First-principles data

formula & case & method & remark & C_Q(⁶⁷Zn) [MHz] \\
\hline
amorphous InGaZnO4 (cooled at 3 K/ps) & Zn atom (bonded to 5 O at 1.92 to 2.29 Å), defect-free, quenched sample 2 & HSE06 on r²SCAN geometries & such values missed their lab check; a learned potential made the glass; the sign means little, as η is near 1 & -25.8 \\